Computed values

RPA@r2SCAN run on ordered TaSi₁.₅Ge₀.₅ [Amm2] finished: energy of mixing from TaGe2 and TaSi2 in the I4/mmm structure = 8.866 meV/atom